DFT results

tetragonal SrY2F8 (space group P4/mmm), neutral F vacancy, 33-site supercell, all Δμ = 0 relative to the elemental phases / r²SCAN / E_f: 6.9 eV